First-principles data

With HSE03, we obtain for the (001) surface of Sc2Ge (P4/nmm) (14.8 Å film) a calculated Eg of 0.00 eV.